Simulation summary

clean (100)-oriented TiN surface, reaction Si2Cl6 → Si(SiCl3)Cl2* + Cl*, 1.16 nm² of surface per supercell by r²SCAN+rVV10 (remark: this method missed its lab check on barriers; a lower path may exist; an unconfirmed saddle; the adsorbed molecule has a nearly broken bond) -> Ea from the adsorbed state 0.13 eV
hydroxylated α-cristobalite SiO2(101) with 4.9 single silanols per nm², reaction O-SiMe3* + SiH2(NEt2)2 → O-SiH2(NEt2)* + SiMe3(NEt2) (inhibitor's displacement; following O-H* + SiMe3(NMe2) → O-SiMe3* + HNMe2; the grafted Si is bonded to one O of the surface), slab model with a 1.63 nm² lateral cell by HSE06-D3(BJ)//r²SCAN+rVV10 (remark: not checked against measurements; a higher saddle may lie on the way) -> activation barrier from the adsorbed state 2.50 eV, apparent barrier referenced to separated reactants 1.43 eV, reverse barrier from the adsorbed products 2.05 eV, Ea,overall incl. desorption (largest energy increase from any state to a later one) 2.50 eV
a-Si:H with C_H = 10 at.% (simulation cell: H12Si108), reaction Si-H + H2O → Si-OH + H2 of one molecule with one Si-H bond, at one 1.49 Å bond picked as typical, with the attacked Si bonded to H at 1.49, H at 1.49, Si at 2.30 and Si at 2.30 Å, and the leaving H to 1 Si by rev-vdW-DF2 on r²SCAN+rVV10 geometries (remark: barely checked against measurements; a learned potential made the glass; probably about 0.2 eV too low, to judge by coupled cluster on molecules) -> activation energy relative to the molecule's lowest-energy state next to the bond 1.16 eV
clean (-111) facet of m-HfO2, etch step CCl4(g) → CCl3 (near the surface, with no covalent bond to it) + Cl (on 1 Hf), where the CCl3 is held as a cation (CCl4 breaking its C-Cl bond), periodic surface cell, 1.31 nm² in area by rev-vdW-DF2//r²SCAN+rVV10 (remark: not checked against measurements; the saddle may be that of another motion) -> intrinsic activation energy (relative to the adsorbed reactant) 0.94 eV, energy of the TS referenced to the separated reactants 0.28 eV, reverse activation barrier, Ea,rev 0.08 eV, effective activation energy Ea,eff (largest uphill climb from any state to a later one) 0.94 eV
Cu native-oxide surrogate, Cu2O(100) with 5.6 bridging OH per square nanometer, reaction [C4H9O3P]H* + MoCl5 → [C4H9O3P]MoCl4* + HCl at a full inhibitor layer of butylphosphonic acid (bound by BuPO3H2 + OH* → PC4H10O3* + H2O; 5.6 per nm²), 1.43 nm² of surface per supercell by rev-vdW-DF2//r²SCAN+rVV10 (remark: not checked against measurements; from a constrained structure, not a true saddle; the adsorbed precursor is ionized, so this holds only at about one per cell) -> Ea from the adsorbed state 5.24 eV
otherwise clean Ge(001)-2×1, reaction H* + H* → H2(g) (recombinative desorption) at the two atoms of one dimer (Ge-H and Sn-H), 2.56 nm² cell by RPBE//r²SCAN+rVV10 (remark: r2SCAN+rVV10 missed its lab check on barriers; the surface rearranged as it relaxed) -> energy barrier 1.32 eV, reverse barrier from the adsorbed products 0.98 eV
(0001) surface of β-Si3N4 with 6.0 NH2 nm⁻² and 6.0 NH nm⁻², etch step (*N)SiF3 + H2O(g) → *NH + SiF3(OH)(g) (H2O breaking the last Si-N back bond; once the site has reacted with 2 HF; the site also has a dative bond), periodic surface cell, 1.50 nm² in area by RPBE//r²SCAN+rVV10 (remark: r2SCAN+rVV10 missed its lab check on barriers; the reference surface relaxed to a lower form) -> intrinsic activation energy (relative to the adsorbed reactant) 1.08 eV, energy of the TS referenced to the separated reactants 1.02 eV, reverse barrier from the adsorbed products 1.79 eV
clean Ge(001)-(2×1), reaction Ga(CH3)3(g) → Ga(CH3)2* + CH3* (dissociative adsorption; the two halves go to the two atoms of one dimer) at whichever two nearby dimer atoms give the lowest path (bare Ge and bare Ge), slab model with a 2.56 nm² lateral cell by r²SCAN+rVV10 (remark: this method missed its lab check on barriers; no saddle was found) -> activation energy from the start of the reaction path 0.00 eV
clean 2×1 Ge(001) with all top-layer sites occupied by phosphorus, reaction 2 P (top layer) → P2(g) + a dimer vacancy (desorption of a group V dimer) at the two atoms of one dimer (bare P and bare P), slab model with a 2.56 nm² lateral cell by RPBE//r²SCAN+rVV10 (remark: not checked against measurements; for the first to leave a perfect terrace; no saddle was found) -> energy barrier 3.78 eV
dimerized Si(100)-(2×1) with one terminal Si-F bond per dimer atom, etch step Cl2(g) → Cl (on a further Si) + Cl (on a further Si), with the surface's Si-Si parted (the first reaction of Cl2 near the Si-Si back bond of (*Si)SiF3; once the site has reacted with 2 F2), simulation box with 1.18 nm² in-plane area by HSE06-D3(BJ)//r²SCAN+rVV10 (remark: r2SCAN+rVV10 missed its lab check on barriers; a lower path may exist; another bond may react more easily) -> energy barrier from the adsorbed reactants to the transition state 0.63 eV, ΔE‡ measured from the separated reactants 0.40 eV, reverse activation barrier 4.02 eV, largest energy rise from any state to a later one on the reaction profile (overall barrier) 0.63 eV
amorphous Si2N2O (1.7 NH2/nm², 3.4 OH/nm², 3.4 NH/nm²), reaction N-H* + PCl3 → N-PCl2* + HCl, 1.18 nm² of surface per supercell by HSE06-D3(BJ)//r²SCAN+rVV10 (remark: r2SCAN+rVV10 missed its lab check on barriers; its edge-sharing tetrahedra may be unusually reactive; one patch of a glass that a learned potential made; the saddle covers only part of the step; the slab has a lower form) -> Ea from the adsorbed state 1.02 eV, transition-state energy referenced to the reactants at infinite separation 0.37 eV
Si0.5Ge0.5(100)-p(2×2) (bare surface, buckled dimers), reaction PH2(tBu) → PH2* + tBu* (PH2(tBu) = (tert-butyl)phosphine), 1.22 nm² of surface per supercell by HSE06-D3(BJ)//r²SCAN+rVV10 (remark: r2SCAN+rVV10 missed its lab check on barriers; a lower path may exist; one random arrangement of the alloy) -> Ea from the adsorbed state 2.91 eV, transition-state energy referenced to the reactants at infinite separation 0.94 eV